Calculated properties

Calculations on substitutional Ni on the Pd site (Ni_Pd) (site 3 of 4) in tetragonal Pd9Mg2Ca in No. 123 (1 in 18) with mBEEF yield a DOS within ~0.4 eV of EF of 0.727 states/eV per atom, a spin polarisation in the vicinity of the Fermi level of -14.71 %, a net spin magnetic moment per cell of 2.752 μ_B and a maximum local spin moment of 1.034 μ_B.

With r2SCAN meta-GGA, we obtain for hexagonal W2Hf2C3Si in No. 194 a DOS within ~0.4 eV of EF of 0.338 states/eV per atom.

With DFT (PBEsol), we obtain for Hf4NO in P-1 a DOS within ~0.4 eV of EF of 0.470 states/eV per atom.

With vdW-DF-cx, we obtain for a neutral vacant Mg site (Va_Mg) (site 1 of 3) in hexagonal Mg7Sb in No. 187 (48-atom cell) (remark: doubtful) a DOS within ~0.4 eV of EF of 0.428 states/eV per atom.

With HSE12s, we obtain for a neutral vacant Ni site (Va_Ni) (6-fold site) in rhombohedral Ni7Ti6 in No. 166 (52-atom cell) a DOS within ~0.4 eV of EF of 0.773 states/eV per atom.

With HSE06 hybrid DFT, we obtain for a neutral vacant Ba site (Va_Ba) (20-fold site) in monoclinic In7Au2Ba3 in No. 12 (36-atom cell) a DOS within ~0.4 eV of EF of 0.412 states/eV per atom.

Calculations on cubic Sc4Ge3 in No. 220 with rev-vdW-DF2 yield a DOS within ~0.4 eV of EF of 0.541 states/eV per atom.

Calculations on a neutral La antisite on the Ga site (La_Ga) (12-fold site) in tetragonal Ga5AuLa in No. 123 (28-atom cell) with DFT (PBEsol) yield a DOS within ~0.4 eV of EF of 0.403 states/eV per atom.